ZrSn2GeO8 (I-4), neutral Sn vacancy (4-fold site), 24-atom cell by LDA -> net spin moment of the cell 4 μB, largest spin moment on one atom 0.716 μB